r2SCAN meta-GGA predicts that In2MnTi2S6 [C2/m] has a cell volume per atom of 21.6 Å³ per atom.
r2SCAN meta-GGA gives lithium aluminum disulfide [I-42d] a cell volume per atom of 19.9 Å³ per atom.
r2SCAN meta-GGA gives Au8AgIn2 [Immm] a cell volume per atom of 19.0 Å³ per atom.
r2SCAN meta-GGA gives Cs2ZnSnTe4 [I-42m] a cell volume per atom of 39.2 Å³ per atom.